DFT results

r2SCAN-D4//ωB97X-D3(BJ) predicts that the gas-phase ion-pair formation e⁻ + HfCp2F → HfCp2⁺ + F⁻ + e⁻ (remark: not checked against measurements) has an Eth (thermochemical, 0 K) of 8.94 eV. PBE0-D3(BJ)//ωB97X-D3(BJ) predicts that ion-pair production in the gas phase (e + Mo(C6H6)(CO)2 → CO⁺ + Mo(C6H6)(CO)⁻ + e) (remark: not checked against measurements) has an Eth (thermochemical, 0 K) of 15.44 eV. PBE0-D3(BJ)//ωB97X-D3(BJ) gives the gas-phase reaction e + Si(NSi2H6) → Si⁺ + NSi2H6 + 2e (remark: not checked against measurements) an Eth (thermochemical, 0 K) of 12.64 eV. CCSD(T)//ωB97X-D3(BJ) gives gas-phase negative ion formation via e⁻ + SiFClBr → SiFBr⁻ + Cl (remark: not checked against measurements) an Eth (thermochemical, 0 K) of 1.80 eV. PBE0-D3(BJ)//ωB97X-D3(BJ) gives the gas-phase dissociative electron attachment e⁻ + FeCp2 → FeCp + Cp⁻ (remark: not checked against measurements; a ground state's spin is unsure) an Eth (thermochemical, 0 K) of 2.13 eV. r2SCAN-D4//ωB97X-D3(BJ) gives gas-phase negative ion formation via e⁻ + SbO2F → SbOF⁻ + O (remark: not checked against measurements) an Eth (thermochemical, 0 K) of 0.53 eV. r2SCAN-D4//ωB97X-D3(BJ) predicts that the gas-phase dissociative electron attachment e⁻ + SiH3O → Si(O)H2⁻ + H (parent molecule: siloxy radical) (remark: not checked against measurements) has an Eth (thermochemical, 0 K) of 0.40 eV. PBE0-D3(BJ)//ωB97X-D3(BJ) predicts that the reaction BCl2(NSi2H6)(g) + e⁻ → BCl(NSi2H6)⁺(g) + Cl⁻(g) + e⁻ (remark: not checked against measurements) has an Eth (thermochemical, 0 K) of 7.81 eV. r2SCAN-D4//ωB97X-D3(BJ) gives the gas-phase dissociative ionization e⁻ + FeH2(CO)2 → FeH(CO)2 + H⁺ + 2 e⁻ (remark: not checked against measurements; a ground state's spin is unsure) an Eth (thermochemical, 0 K) of 16.29 eV. CCSD(T)//ωB97X-D3(BJ) gives gas-phase negative ion formation via e⁻ + NbOBr3 → NbOBr2⁻ + Br (remark: not checked against measurements; some of this molecule's thresholds have a large triples correction) an Eth (thermochemical, 0 K) of 1.54 eV. ωB97M-V//ωB97X-D3(BJ) gives O⁻ production by DEA to gas-phase TaOCl3 with TaCl3 as the neutral fragment (remark: not checked against measurements; a ground state's spin is unsure; spin-contaminated) an Eth (thermochemical, 0 K) of 6.44 eV. B2GP-PLYP-D3(BJ)//ωB97X-D3(BJ) gives the gas-phase dissociative ionization e⁻ + SiF(OMe)3 → SiF(OMe)2 + OCH3⁺ (rearranged) + 2 e⁻ (remark: not checked against measurements) an Eth (thermochemical, 0 K) of 12.49 eV. r2SCAN-D4//ωB97X-D3(BJ) gives the reaction RhH(CO)(g) + e⁻ → Rh(CO)⁺(g) + H⁻(g) + e⁻ (remark: not checked against measurements) an Eth (thermochemical, 0 K) of 10.18 eV. PBE0-D3(BJ)//ωB97X-D3(BJ) gives the gas-phase dissociative electron attachment e⁻ + GaMe2(StBu) → GaMe(StBu) + CH3⁻ (remark: not checked against measurements) an Eth (thermochemical, 0 K) of 3.10 eV. B2GP-PLYP-D3(BJ)//ωB97X-D3(BJ) predicts that O⁻ production by DEA to gas-phase CrO2Br2 with CrOBr2 as the neutral fragment (remark: not checked against measurements; the double hybrid and the other functionals disagree; spin-contaminated) has an Eth (thermochemical, 0 K) of 4.68 eV. ωB97M-V//ωB97X-D3(BJ) gives the gas-phase dissociative ionization e⁻ + W(CO)3(PH3) → W(CO)2(PH3) + CO⁺ + 2 e⁻ (remark: not checked against measurements) an Eth (thermochemical, 0 K) of 16.48 eV. CCSD(T)//ωB97X-D3(BJ) predicts that the gas-phase dissociative electron attachment e⁻ + SbH(NHMe)2 → Sb(NHMe)2 + H⁻ (remark: not checked against measurements) has an Eth (thermochemical, 0 K) of 2.04 eV. PBE0-D3(BJ)//ωB97X-D3(BJ) predicts that Cl⁻ production by DEA to gas-phase TiCl2I with TiClI as the neutral fragment (remark: not checked against measurements) has an Eth (thermochemical, 0 K) of 0.88 eV. PBE0-D3(BJ)//ωB97X-D3(BJ) predicts that the reaction AgCl(PH3)(g) + e⁻ → Ag(PH3)⁺(g) + Cl⁻(g) + e⁻ (remark: not checked against measurements) has an Eth (thermochemical, 0 K) of 6.59 eV. CCSD(T)//ωB97X-D3(BJ) gives the gas-phase dissociative electron attachment e⁻ + SnMe(NMe2) → SnMe + NMe2⁻ (remark: not checked against measurements) an Eth (thermochemical, 0 K) of 2.31 eV. B2GP-PLYP-D3(BJ)//ωB97X-D3(BJ) predicts that the electron-induced loss of a singly charged chlorine cation from gas-phase IrCl(CO)2 leaving neutral Ir(CO)2 and 2 free electrons (remark: not checked against measurements) has an Eth (thermochemical, 0 K) of 16.87 eV. PBE0-D3(BJ)//ωB97X-D3(BJ) gives the gas-phase reaction e + (TaF5)2 → TaF5 + TaF5⁻ (dissociative attachment) (remark: not checked against measurements) an Eth (thermochemical, 0 K) of -0.13 eV. r2SCAN-D4//ωB97X-D3(BJ) gives Cl⁻ production by DEA to gas-phase BCl(NH2) with B(NH2) as the neutral fragment (remark: not checked against measurements) an Eth (thermochemical, 0 K) of 0.58 eV. PBE0-D3(BJ)//ωB97X-D3(BJ) predicts that the gas-phase ion-pair formation e⁻ + tBu-dad → (CH3)3CNCHCNC(CH3)3⁺ + H⁻ + e⁻ (parent molecule: 1,4-di-tert-butyl-1,4-diazabutadiene) (remark: not checked against measurements) has an Eth (thermochemical, 0 K) of 8.94 eV. PBE0-D3(BJ)//ωB97X-D3(BJ) gives the gas-phase dissociative electron attachment e⁻ + Ti(SiCl3)Cl3 → Ti(SiCl3)Cl2⁻ + Cl (remark: not checked against measurements) an Eth (thermochemical, 0 K) of 1.36 eV. r2SCAN-D4//ωB97X-D3(BJ) gives the gas-phase dissociative ionization e⁻ + AlH2(nBu) → AlH2⁺ + nBu + 2 e⁻ (remark: not checked against measurements) an Eth (thermochemical, 0 K) of 10.32 eV. CCSD(T)//ωB97X-D3(BJ) predicts that the gas-phase ion-pair process e⁻ + Sn(SiH3)4 → Sn(SiH3)3⁺ + SiH3⁻ + e⁻ (remark: not checked against measurements) has an Eth (thermochemical, 0 K) of 8.19 eV. ωB97M-V//ωB97X-D3(BJ) predicts that the gas-phase ion-pair process e⁻ + GeH2(NH2)2 → GeH2(NH2)⁺ + NH2⁻ + e⁻ (remark: not checked against measurements) has an Eth (thermochemical, 0 K) of 9.71 eV. B2GP-PLYP-D3(BJ)//ωB97X-D3(BJ) predicts that the gas-phase dissociative ionization e⁻ + AlCl(NH3) → Al(NH3)⁺ + Cl + 2 e⁻ (remark: not checked against measurements) has an Eth (thermochemical, 0 K) of 9.98 eV. r2SCAN-D4//ωB97X-D3(BJ) predicts that electron-impact cracking of LaOBr gas to LaO⁺ + Br + 2e⁻ (remark: not checked against measurements) has an Eth (thermochemical, 0 K) of 9.63 eV. CCSD(T)//ωB97X-D3(BJ) predicts that the reaction CHBrI2(g) + e⁻ → CBrI2⁺(g) + H⁻(g) + e⁻ (remark: not checked against measurements) has an Eth (thermochemical, 0 K) of 10.74 eV. CCSD(T)//ωB97X-D3(BJ) gives gas-phase H⁺ formation via e⁻ + CF3CF=CHF → H⁺ + CF3CFCF + 2e⁻ (parent molecule: (Z)-1,2,3,3,3-pentafluoropropene) an Eth (thermochemical, 0 K) of 18.57 eV.